Y6Si2TeSe3 (space group C2/m, monoclinic), (11-2) surface, Y6Si2TeSe3-terminated, with Y6Si2TeSe3 beneath | r2SCAN+rVV10 | outward relaxation of surface Se atoms relative to the slab center: 0.06 Å | outward relaxation of surface Si atoms relative to the slab center: 0.08 Å | outward relaxation of surface Te atoms relative to the slab center: 0.33 Å
TiCu2 (space group Cmcm), (100) surface, ending in Cu over Ti | r²SCAN | outward relaxation of surface Cu atoms relative to the slab center: 0.03 Å
SrP7 (space group P21/c), (10-1) surface, ending in Sr over P | r²SCAN | outward relaxation of surface Sr atoms relative to the slab center: -0.44 Å
VPS4 (space group C2/m, monoclinic), (11-1) surface, S-terminated, with S, P and V beneath | r2SCAN+rVV10 | outward relaxation of surface S atoms relative to the slab center: 0.04 Å
In2Se5 (space group I4/m, tetragonal), (101) surface, Se-terminated, with In, Se and Se beneath | r2SCAN+rVV10 | outward relaxation of surface Se atoms relative to the slab center: 0.30 Å
RbYbO2 (space group R-3m, rhombohedral), (10-14) surface, O-terminated, with RbYb beneath | r²SCAN | outward relaxation of surface O atoms relative to the slab center: -0.14 Å
NaBaPdH3 (space group P63/mmc), (10-11) surface, ending in half a plane of Na over BaH | r²SCAN | outward relaxation of surface Na atoms relative to the slab center: -0.35 Å
CuMoO4-III (space group P-1, triclinic), (111) surface, terminated by 2 O, with O beneath | r²SCAN | outward relaxation of surface O atoms relative to the slab center: -0.11 Å